formula & symmetry & method & result \\
\hline
hexagonal HfTiOS & P6$_{3}$mc, #186 & r²SCAN & density of states within about 0.2 eV of the Fermi energy 0.443 states/eV per atom \\
orthorhombic HfPb$_{2}$ & Cmcm, #63 & HSE & density of states within about 0.2 eV of the Fermi energy 0.299 states/eV per atom; G$_{H}$ 29.73 GPa; Young's modulus E in the Hill approximation 79.39 GPa; Poisson's ratio from the Hill-averaged bulk and shear moduli 0.335; polycrystalline P-wave velocity 3.018 km s⁻¹; aggregate shear-wave velocity V$_{S}$ 1.503 km s⁻¹ \\